| crystal | symmetry | system | method | result |
|---|---|---|---|---|
| Hg3SeTe2 | I-4m2 | - | PBEsol | ΔEf -0.14 eV/atom |
| alpha-quartz GeO₂(0001) | P3₂21 | 9.6 Å film | HSE06 | EA 4.48 eV |
| SiGe3N4O2 | P1 | - | SevenNet-0+D3(BJ) (machine-learned potential) | bulk modulus 77 GPa |
| rhombohedral ordered GaTe₀.₅Se₀.₅ | R3m | nanosheet, 1 layer | r2SCAN+D3(BJ) | mean NN distance 2.497 Å; thickness d from the bottommost to the topmost atom 4.836 Å; a-axis length 3.919 Å |